Calculated properties

[r2SCAN meta-GGA] monoclinic Co₂Rh(101) in C2/m: surface energy = 2.27 J/m²
[r2SCAN meta-GGA] orthorhombic SrLaRu₂O₆(210) in Pmn2₁: surface energy = 1.49 J/m²
[r2SCAN+rVV10] Rb2Na in P63/mmc, (20-21) surface: surface energy = 0.08 J/m²
[r2SCAN+rVV10] tetragonal Cs₈PdI₆(101) in P4/mmm: surface energy = 0.20 J/m²
[r2SCAN meta-GGA] tetragonal Cu₂Ge₂WSe₄S₄(001) in P-42m: surface energy = 0.05 J/m²
[r2SCAN meta-GGA] hexagonal Ir₂CuB(0001) in P6₃/mmc: surface energy = 1.90 J/m²
[r2SCAN+rVV10] LiCaAs in Pnma, (102) surface: surface energy = 0.96 J/m²
[r2SCAN+rVV10] hexagonal BaC₆(0001) in P6₃/mmc: surface energy = 0.63 J/m²